{"formula": "diamond cubic Si", "sg": "Fd-3m, no. 227", "case": "Te_Si–O_i, q = 0, point group Cs", "xc": "DFT (r2SCAN)", "mean O–Si distance over 2 neighbors of the defect O atom in a 64-site cell with one k-point [Å]": 1.618, "net integrated spin magnetization [μ_B]": 0}
{"formula": "4H-SiC", "sg": "P63mc", "case": "O on C's site next to interstitial O, 4H polytype, charge 0, C1 but nearly Cs symmetry", "xc": "PBEsol at r²SCAN's lattice", "⟨d(O–Si)⟩ over 2 neighbours of the defect's second O atom [Å]": 1.626, "average O–Si bond length over 2 bonds to one of the two O atoms in the defect [Å]": 1.627}
{"formula": "β-Si3N4", "case": "O_i–O_i, q = -2, point group C1", "xc": "DFT (r2SCAN)", "remark": "the defect has a further local mode, which wasn't calculated", "average O–Si bond length (2 bonds) for the defect O atom farther from its nearest Si [Å]": 1.665, "length of the shortest O–Si bond at the defect center [Å]": 1.607, "length of the defect's N-N bond [Å]": 1.447, "net integrated spin magnetization [μ_B]": 0}